Simulation summary

Within r2SCAN meta-GGA, the (11-20) facet of rhombohedral Cr3GaMn2Se8 (R-3m) (top layer a half-occupied layer of Se, then a half-occupied layer of Cr, a half-occupied layer of Se and Mn2GaCrSe4) is found to have a moment within spheres of topmost atoms (Cr) of 3.00 μB and a moment within spheres of topmost atoms (Mn) of 4.20 μB.
Within r2SCAN meta-GGA, the (010) surface of CePtAl2 (Cmcm) (ending in Ce over 2 Al) is found to have a work function of 2.24 eV.
The Sr_Hf–Y_Hf center in ferroelectric orthorhombic hafnium(IV) oxide was studied in HSE06 hybrid DFT (remark: the host may rearrange around Sr_Hf–Y_Hf(+2); another spin is within 0.1 eV), where its net spin moment (charge +2) equals 3 μB.
Within r2SCAN+U, the (11-1) facet of monoclinic MoYO4 (C2/c) (top layer a half-occupied layer of O, then Mo) is found to have an outer atoms move out from slab middle (O) of 0.62 Å.
The (001) surface of Sr2AuAl7 (P4mm) (ending in Al over 2 Al and Au) was studied in r2SCAN meta-GGA, where its work function equals 3.87 eV.
Within r2SCAN with HSE06 band edges, P vacancy in MgGeP2 (I-42d) (in the growth that favours it most) (remark: further charges may be stable) is found to have a formation energy with Fermi level at valence band top (charge -3) of 8.52 eV.
Within r2SCAN with HSE06 band edges, H_i in monoclinic CuYSe2 (C2/m) (at the chemical potential limit most favorable to the defect) is found to have a formation energy with Fermi level in mid gap of 1.86 eV.
Within r2SCAN+U, the (100) facet of tetragonal MnSr2O4 (I4/mmm) (top layer MnSr2O4, then MnSr2O4, from the bulk band edges) is found to have an electron affinity of 3.25 eV.
V_Si in 4H-carborundum was studied in HSE06 hybrid DFT (remark: v_Si can rearrange into a lower defect), where its transition level above valence band (0/-1) equals 1.30 eV, its transition level below conduction band (0/-1) equals 1.84 eV, its transition level above valence band (-1/-2) equals 2.42 eV, its transition level below conduction band (-1/-2) equals 0.72 eV, its transition level above valence band (-2/-3) equals 2.69 eV and its transition level below conduction band (-2/-3) equals 0.45 eV.
Within HSE06 hybrid DFT, Cl on O's site in anti-CdCl2-type Cs2O (R-3m) is found to have a transition level above valence band (+1/0) of 2.21 eV and a transition level below conduction band (+1/0) of 0.05 eV.
Within r2SCAN+rVV10 with HSE06 band edges, F_Te in orthorhombic ZnCd2Te2Se (Cmc21) is found to have a transition level above valence band (+1/-1) of 1.17 eV and a transition level below conduction band (+1/-1) of 0.58 eV.
Within r2SCAN with HSE06 band edges, B_i in monoclinic tungstia (WO3) (P21/c) (remark: further charges may be stable) is found to have a unpaired electrons (charge +3) of 0.00 and a unpaired electrons (charge +2) of 1.
V_O in tetragonal TaSmNaKO5 (P4/nmm) (on the 8j site with fractional coordinates 0.02, 0.02, 0.67) was studied in HSE06 hybrid DFT (remark: further charges may be stable; 4f levels left out), where its transition level above valence band (+2/0) equals 3.99 eV and its transition level below conduction band (+2/0) equals 1.09 eV.
N on Se's site in Al2GeSe (I-42d) was studied in HSE06 hybrid DFT, where its transition level above valence band (0/-1) equals 0.05 eV and its transition level below conduction band (0/-1) equals 1.76 eV.
Within r2SCAN meta-GGA, the (010) facet of orthorhombic zinc tantalate (top layer 2 O, then Ta) is found to have a filled surface states above valence top of 0.31 eV, an empty surface states below conduction bottom of 0.10 eV and a tensile surface stress averaged over directions of 2.2 N/m.
The (10-11) surface of Co2Ni7 (P-31m) (ending in CoNi2 over 3 Ni) was studied in r2SCAN meta-GGA, where its moment within spheres of topmost atoms (Ni) equals 0.88 μB and its moment within spheres of topmost atoms (Co) equals 2.15 μB.
The (103) facet of tetragonal Pt2Pd2Co (I4/mmm) (top layer a half-occupied layer of Co, then Pt) was studied in r2SCAN meta-GGA, where its moment within spheres of topmost atoms (Co) equals 2.26 μB and its moment within spheres of topmost atoms (Pt) equals 0.36 μB.
Within r2SCAN+rVV10, a configurationally random alloy of Ge(Se0.375S0.625)2 (Fdd2) is found to have a mixing energy of 3.1 meV/atom, an interaction parameter of 0.020 eV per shared site, a density of 3.55 g/cm³ and a volume above Vegard's law of 0.2 %.
The (100) facet of triclinic Bi4Ba8O17 (P1) (top layer BaO, then Bi and, on the other side, top layer O, then BaO2) was studied in r2SCAN meta-GGA, where its mean surface energy equals 0.64 J/m² and its mean tensile surface stress averaged over directions equals 0.5 N/m.
La on Zr's site next to Sr on Zr's site in monoclinic ZrO2 (P21/c) was studied in r2SCAN meta-GGA, where its lowest energy found relative to the nearest pair (charge -3, 4.56 Å apart) equals -0.01 eV.
Within r2SCAN meta-GGA, the (10-10) surface of wurtzite ZnS (P63mc) (ending in ZnS over ZnS) is found to have an outer atoms move out from slab middle (Zn) of -0.52 Å and an outer atoms move out from slab middle (S) of 0.14 Å.
Within r2SCAN meta-GGA, the (001) surface of SmPdGa (Pnma) (ending in Sm over Pd) is found to have an outer atoms move out from slab middle (Sm) of -0.21 Å.
Within r2SCAN+rVV10, a random alloy of CdSnAs1.25P0.75 (I-42d) is found to have a mean nearest neighbour distances (Cd–As) of 2.64 Å, a mean nearest neighbour distances (Cd–P) of 2.57 Å, a mean nearest neighbour distances (Sn–As) of 2.61 Å and a mean nearest neighbour distances (Sn–P) of 2.53 Å.
The (102) facet of orthorhombic TaCuS3 (Pnma) (top layer S, then S, from the bulk band edges) was studied in r2SCAN meta-GGA, where its electron affinity equals 5.22 eV.